Calculated properties

At the DFT (r2SCAN) level, NbVNi [Amm2] shows a C_abs/V of a small sphere in water (400–700 nm) of 10 μm²/μm³ and a C_abs/V of a small sphere in water (700–1350 nm) of 3.2 μm²/μm³.
According to DFT (r2SCAN), Sr₅Ge₃ [No. 140] has a C_abs/V of a small sphere in water (400–700 nm) of 13 μm²/μm³ and a C_abs/V of a small sphere in water (700–1350 nm) of 3.8 μm²/μm³.